Simulation summary

When SiH2Cl* → SiHCl* + H* on Ru(0001) is calculated with optB88-vdW//rev-vdW-DF2 (remark: not checked against measurements), the reaction energy (each species adsorbed separately) is -0.20 eV. We ran rev-vdW-DF2 on MoO2F2* → MoOF2* + O* on Mo(110) (remark: this method puts whole depositions too far uphill) and found that its reaction energy (each species adsorbed separately) is -0.38 eV. When the reaction [C2F3O2]* + Ru(tmm)(CO)3 → [C2F3O2]Ru(tmm)(CO)2* + CO (Ru(tmm)(CO)3 = tricarbonyl(trimethylenemethane)ruthenium) at a full inhibitor layer of CF3COOH (bound by CF3COOH + OH* → C2O2F3* + H2O; 3.4 per nm²) on amorphous SiO2 with 4.1 OH per nm² (1.45 nm² cell) is calculated with r²SCAN+rVV10 (remark: not checked against measurements; one patch of a glass that a learned potential made; the slab has a lower form), the reaction energy (from the separated reactants to the adsorbed products) is 0.86 eV and the reaction energy (from the separated reactants to the separated products) is 1.17 eV.